Simulation summary

crystal	system	functional	minimum nonbonded Cl(ads)···H(surf) distance [angstrom]	largest change in Si-Cl bond length on adsorption [angstrom]
SiMe3Cl adsorbed on AlN(10-10), with one F on each top Al and one H on each top N	adsorbed without dissociation, 1.08/nm²	r2SCAN+rVV10	2.63	0.020